Compound  Space group  Case  Theory  Remark  EA [eV]
Zr2Pt3Se10  C2/m  sheet, 2 layers  HSEsol+SOC  -  4.58
SnPbMgSe₃  P3m1, trigonal  (11-20)-oriented surface, 4.1 Å thick film  DFT (r2SCAN)  -  3.01
Ca₂SiO₄ (calcium orthosilicate)  C2/c, monoclinic  (001)-oriented surface, 8.9 Å thick film  DFT (PBEsol)  -  2.50
AgCd2AlO4  I-42m  (100) surface, 7.6 Å film  hybrid DFT (HSE06)  -  5.83
CuBa₂P₂O₈  -  (001) slab, around 13 angstroms thick, outermost oxygen swapped out for selenium  hybrid DFT (HSE06)  -  6.33
AgLi₂NaI₄  I-42m, tetragonal  (100)-oriented surface, 13.2 Å thick film  DFT (PBEsol)  -  3.42
CoC₄N₂H₄Cl₂  -  neutral C vacancy in a sheet, 26-site supercell  HSEsol  doubtful  4.13
Cu₂LiKCl₄  I222, orthorhombic  (001)-oriented surface, 4.0 Å thick film  hybrid DFT (HSE06)  -  2.12
Zn₂HgS₃  P3m1, trigonal  (11-20)-oriented surface, 5.8 Å thick film  DFT-LDA  -  3.81
RhAsTe  P2₁/c, monoclinic  (010)-oriented surface, 12.3 Å thick film  v2-sregTM  -  4.79
K2CdO2  Pbcn  (010) surface, 9.2 Å film  DFT-LDA  -  2.04
BPSe₄  I-4, tetragonal  (100)-oriented surface, 8.4 Å thick film  DFT (r2SCAN)  -  5.34
Zn₂SeTe  Cm, monoclinic  (010)-oriented surface, 6.2 Å thick film  DFT (r2SCAN)  -  3.53
full-Heusler AuBa₂Sb  -  (110)-oriented surface, 11.5 Å thick film  hybrid DFT (HSE06)  -  2.43
Sr₄BaO₅  C2/m, monoclinic  (010)-oriented surface, 3.7 Å thick film  HISS  -  0.93
PdN₂O₆  -  neutral O vacancy (site 1 of 3) in a sheet, 36-site supercell  SCAN  doubtful  5.33
ScVO₄ (scandium orthovanadate)  P2/c, monoclinic  (010)-oriented surface, 15.6 Å thick film  MS1  -  5.30
Pt₂TiHfSe₈  -  2D form  HISS  doubtful  4.34
BaCuMnSe3  Cmcm  (110) surface, 3.8 Å film  DFT (r2SCAN)  -  4.43
C₃NH₅Br  P-1, triclinic  2D form, number of layers: 2  DFT-LDA  -  3.30
CdPb₃SSe₃  -  2D form  BEEF-vdW  doubtful  3.61
tetragonal calcium dichloride  -  (101)-oriented surface, 3.5 Å thick film  hybrid DFT (HSE06)  -  1.91
Al₂In₃N₂P₃  R3m, rhombohedral  (11-20)-oriented surface, 3.8 Å thick film  DFT (r2SCAN)  -  3.66
Ga₂MgTe₄  I-42m, tetragonal  (101)-oriented surface, 21.4 Å thick film  HISS  -  4.27
AlPd₂Zr₂Sb  I-42d, tetragonal  (110)-oriented surface, 11.0 Å thick film  HISS+SOC  -  3.84
LiF₂H  R-3m, rhombohedral  (10-10)-oriented surface, 4.3 Å thick film  DFT (PBEsol)  -  1.93
In₅AsSb₄  Cm, monoclinic  (010)-oriented surface, 9.1 Å thick film  DFT (PBEsol)  -  3.85
HfS (hafnium monosulfide)  I4₁md, tetragonal  (110)-oriented surface, 17.9 Å thick film  HISS  -  2.54
Ga₃P₂As  C2/m, monoclinic  (100)-oriented surface, 11.8 Å thick film  HISS+SOC  -  3.78
RbSbF₃Br  P-1, triclinic  (010)-oriented surface, 6.8 Å thick film  DFT (r2SCAN)  -  1.90
Zn₂SrCs₂S₄  C2/m, monoclinic  (010)-oriented surface, 8.1 Å thick film  optB88-vdW  -  2.87
CdInSbS  R3m  (11-20) surface, 11.0 Å film  PBEsol+D3(BJ)  -  3.92